Computed values

uncovered (0001) face of ruthenium, surface Ru atom (bonded to 9 Ru, and to N of the adsorbate; 0.1 Å above the adsorbate-free surface's top heavy atom) beside intact adsorbed NEt3, at a coverage of 0.99/nm² by r²SCAN on r²SCAN+rVV10 geometries → ground-state partial charge on Ru from Bader analysis 0.08 e, QTAIM charge of Ru in the presence of the core hole, including the hole's charge -0.20 e